DFT results

Si [Fd-3m], O on Si's site at the extrinsic stacking fault on (111), charge 0, relative to its site in the bulk / HSE06 on r2SCAN geometries (VASP) (remark: not checked against measurements) / E_site at d = 1.2 Å from the fault center (cubic layer): 0.005 eV / E_site at d = 2.0 Å from the fault center (hexagonal layer): 0.036 eV / E_site at d = 5.1 Å from the fault center (cubic layer): -0.024 eV
CdSe [P6₃mc], V_Se at the I2 basal-plane stacking fault on (0001), charge 0, relative to its site in the bulk / r2SCAN (VASP) (remark: not checked against measurements) / relative energy of the site in a cubic-stacked layer 0.4 Å from the fault centre towards the anion-terminated face: 0.021 eV / relative energy of the site with local cubic stacking 3.1 Å from the fault midplane on the cation-face side: 0.025 eV / relative defect energy ΔE at a hexagonal (h) site 4.0 Å from the fault mid-plane towards the anion-polar face: -0.006 eV / relative defect energy ΔE at a hexagonal (h) site 11.1 Å from the fault mid-plane towards the anion-polar face: 0.000 eV
BAs [F-43m], N on As's site at the coherent twin boundary on (111), a rotation twin, charge 0, relative to its site in the bulk / HSE06 on r2SCAN geometries (VASP) (remark: not checked against measurements) / segregation energy in a hexagonally stacked layer 1.1 Å from the fault centre towards the cation face: 0.088 eV / relative energy of the site in a cubic-stacked layer 1.7 Å from the fault centre towards the anion-terminated face: 0.007 eV / relative energy of the site in a cubic-stacked layer 4.5 Å from the fault centre towards the anion-terminated face: 0.003 eV
Au [Fm3̄m], In_Au at the (111) CTB, relative to its site in the bulk / RPBE on rescaled r2SCAN geometries (VASP) (remark: not checked against measurements) / E_site at d = 0.0 Å from the fault center (hexagonal layer): -0.035 eV / E_site at d = 2.4 Å from the fault center (cubic layer): -0.022 eV
Cu [Fm3̄m], foreign Co atom on the (100) crystal face, unreconstructed, with the step along [011], on the vicinal (9 -1 1) surface with terraces 11.4 Å wide, one Co per 7.6 Å of step, relative to Co in place of a top-layer Cu atom in the terrace's middle / RPBE on rescaled PBEsol geometries (remark: not checked against measurements) / substitutional site energy at a step-edge Cu position: 0.10 eV / site energy for substitution of a top-layer Cu atom at the foot of the step: -0.09 eV / site energy of the solute adsorbed on the terrace, with a bulk reservoir for the extra copper atom: 0.92 eV
InP [F4̄3m], interstitial helium at a coherent (111) twin boundary, a rotation twin, charge 0, relative to its lowest site in the bulk / HSE06 on r2SCAN geometries (VASP) (remark: not checked against measurements) / relative defect energy ΔE at a site with 3 indium and 3 phosphorus neighbours, 0.1 Å from the fault mid-plane on the anion-face side: -0.190 eV
Co [Fm3̄m], foreign Ag atom on the (111) crystal face, unreconstructed, with the B step (close-packed, with a triangular microfacet), on the vicinal (332) surface with terraces 11.3 Å wide, one Ag per 7.3 Å of step, relative to Ag in place of a top-layer Co atom in the terrace's middle / RPBE on rescaled PBEsol geometries (remark: not checked against measurements) / substitutional site energy at a step-edge Co position: -0.54 eV / site energy for substitution of a top-layer Co atom at the foot of the step: 0.80 eV / site energy as a step-attached adatom (extra Co atom referenced to the bulk): -0.60 eV / site energy of the solute adsorbed on the terrace, with a bulk reservoir for the extra cobalt atom: -0.32 eV
Al₃Sc [Pm3̄m], Mg_Al at the (111) CTB, a mirror twin, relative to its site in the bulk / r2SCAN (VASP) (remark: not checked against measurements; the reference site may not be converged) / relative energy of the site adjacent to 8 Al and 4 Sc atoms at a distance of 0.0 Å from the middle of the fault: 0.040 eV / relative energy of the site adjacent to 8 Al and 4 Sc atoms at a distance of 2.3 Å from the middle of the fault: 0.014 eV / relative energy of the site adjacent to 8 Al and 4 Sc atoms at a distance of 4.7 Å from the middle of the fault: 0.013 eV
Rh [Fm3̄m], foreign Sn atom on the (111) crystal face, unreconstructed, with the B step (close-packed, with a triangular microfacet), on the vicinal (332) surface with terraces 12.3 Å wide, one Sn per 8.0 Å of step, relative to Sn in place of a top-layer Rh atom in the terrace's middle / r2SCAN+rVV10 on rescaled PBEsol geometries (remark: not checked against measurements; run without spin, though the metal is nearly magnetic) / substitutional site energy at a step-edge Rh position: -0.39 eV / site energy for substitution of a top-layer Rh atom at the foot of the step: 0.88 eV / site energy as a step-attached adatom (extra Rh atom referenced to the bulk): -0.13 eV / site energy of the solute adsorbed on the terrace, with a bulk reservoir for the extra rhodium atom: 0.64 eV